Calculated properties

Crystal	Space group	Case	Functional	Remark	Result	lab value
vanadium disulfide	-	ultrathin sheet	GGA-PBE	-	electron affinity χ 5.89 eV	-
willemite-II Si3N4	I-43d	-	GGA-PBE	-	effective mass of electrons 0.82 m_e	Si3N4 (amorphous): electron mass = 0.5 m_e (film, approximate value)
MgZn₂O₃	P3m1	ε_biax = +3% in the (0001) plane	PET-OMAD-S (machine-learned potential)	-	ΔE vs. the undeformed cell 12.15 meV atom⁻¹; mean in-plane stress σ_∥ (positive = tensile) 5.109 GPa	-
HfGeSi₂O₈	Pmmm	uniaxially strained by +3.6% along [100]	GGA-PBE	-	effective mass of electrons 0.36 m_e	-
BiSb₃Te₆	-	ultrathin sheet	HSE	-	electron affinity χ 4.16 eV	-
δ-WN	P-6m2	-	PW91	-	density of electronic states g(E) within roughly 0.2 eV on either side of the Fermi level 0.502 states/eV per atom; average Fermi velocity 7.154 10⁵ m/s	-
ordered Hg₀.₂₅Zn₀.₇₅S₀.₈₇₅Se₀.₁₂₅	P3m1	ε_biax = -1% in the (11-20) plane	GGA-PBE	-	a 3.933 Å; c 25.89 Å; volumetric mass density 5.201 g/cm³; mean nearest-neighbour distance 2.376 Å; minimum first-shell distance around S 2.332 Å; distance from sulfur to the furthest atom in its first coordination sphere 2.542 Å	-
TiWZrC₂	R3m	-	GGA-PBEsol	-	formation energy per atom -0.61 eV per atom	-
NaCu3O2	R-3m	-	GGA-PBEsol	-	harmonic mean of the directional hole effective masses 0.769 m_e; G_VRH 6.62 GPa; aggregate Young's modulus Y (VRH) 19.28 GPa; C11 96.52 GPa; C12 87.09 GPa	-
ordered Hf₀.₂₅Ti₀.₇₅Si₂	Amm2	[100], [010] shear strain component = +2.25%	r²SCAN	-	mean nearest-neighbour distance 2.481 Å; minimum first-shell distance around Ti 2.555 Å; distance from titanium to the furthest atom in its first coordination sphere 2.935 Å	-
ordered Hf₀.₅Ti₀.₅O₂	Pc	-	GGA-PBEsol	doubtful	effective mass of electrons 2.87 m_e	-
ordered Zn₀.₂₅Cd₀.₇₅O	P-43m	+2.25% strain along the [001] axis, no transverse cell relaxation	GGA-PBE	-	ΔE vs. the undeformed cell 2.565 meV atom⁻¹; applied uniaxial stress (σ > 0 for tension) 2.520 GPa	-
NbMoCu₆	P-6m2	at 4 gigapascals	r²SCAN	-	density of electronic states g(E) within roughly 0.2 eV on either side of the Fermi level 0.824 states/eV per atom	-
NaAu₃Se₂	P-3m1	-	vdW-DF-cx	-	harmonic mean of the directional hole effective masses 0.412 m_e; G_VRH 8.55 GPa; aggregate Young's modulus Y (VRH) 23.35 GPa; C11 44.22 GPa; C12 36.85 GPa	-
MnRu₂CoGe₂	P3m1	same cell size and shape as MnFe₂CoGe₂	GGA-PBEsol	-	mean nearest-neighbour distance 2.402 Å; average nearest-neighbor distance at the 14-coordinate Ru site 2.624 Å	-
CaSrNF	R3m	-0.5% biaxial strain in the (0001) plane	GGA-PBEsol	-	static dielectric constant 20.8	-
HfZrS2Se2	-	sheet, +2% biaxial strain in its plane	PET-OMat-S+D3(BJ) (machine-learned potential)	-	frequency of the lowest Γ-point optical mode (negative values denote imaginary frequencies) 50.02 cm-1	-
Ni₄MnAg₃	I4/mmm	-	GGA-PBE	-	volumetric mass density 9.236 g/cm³; mean nearest-neighbour distance 2.665 Å; a 5.502 Å; c 7.286 Å; average nearest-neighbor distance at the 12-coordinate Ag site 2.693 Å	-
MgVPBr	Pmm2	-	r²SCAN	-	net spin moment 0.75 μB per atom	-
Sc3AlC	Pm-3m	on the lattice of Ti3AlC	SevenNet-l3i5 (machine-learned potential)	-	frequency of the lowest Γ-point optical mode (negative values denote imaginary frequencies) 206.0 cm-1	-
AuCuPd	P2/m	+3.6% shear strain between [100] and [010]	GGA-PBE	doubtful: it includes the strain energy of another functional's geometry	ΔE vs. the undeformed cell 5.293 meV atom⁻¹	-
ordered Ta₀.₂Nb₀.₈N	P-6m2	ε_biax = +1% in the (0001) plane	GGA-PBEsol	-	V/N 10.8 A^3/atom	-
CoMoGe₂	P2₁	-	GGA-PBEsol	-	a 4.816 Å; cell parameter along the b axis 4.712 Å; c 4.843 Å; volumetric mass density 9.070 g/cm³; mean nearest-neighbour distance 2.406 Å; cell angle beta (conventional cell) 90.27 degrees	-
HgZnPI	Pmm2	ε_biax = +1% in the (001) plane	GGA-PBEsol	-	harmonic mean of the directional hole effective masses 0.387 m_e; ΔE vs. the undeformed cell 1.266 meV atom⁻¹; mean in-plane stress σ_∥ (positive = tensile) 0.746 GPa	-
ordered Cd₀.₄Zn₀.₆S₀.₈Se₀.₂	R3m	ε_biax = -3.6% in the (0001) plane	GGA-PBE	-	V/N 22.1 A^3/atom	-
HgZnGaSb₂	P2/m	at 4 gigapascals	PBE+D3(BJ)	-	V/N 23.5 A^3/atom	-
AgTiAl2	P-6m2	-	PET-OMat-S (machine-learned potential)	-	V/N 16.6 A^3/atom	-
IrPtSi₂	Pmn2₁	-	GGA-PBEsol	-	distance from platinum to the furthest atom in its first coordination sphere 2.981 Å	-
RuRh₄Al₅	P4/m	-	PET-OMat-S (machine-learned potential)	-	bulk elastic modulus 193 GPa	-
Zr₂NiP	P2₁/m	ε_biax = +2.4% in the (001) plane	AM05	-	density of electronic states g(E) within roughly 0.2 eV on either side of the Fermi level 0.805 states/eV per atom	-
trigonal dititanium carbide	R-3m	ε_biax = -1.5% in the (10-10) plane	MACE-MPA-0 (machine-learned potential)	-	ΔE vs. the undeformed cell 5.388 meV atom⁻¹; mean in-plane stress σ_∥ (positive = tensile) -4.460 GPa	-
KNa2AsO4	I-42m	on the lattice of KAg2AsO4	GGA-PBEsol	-	calculated minimum direct band gap 3.856 eV	-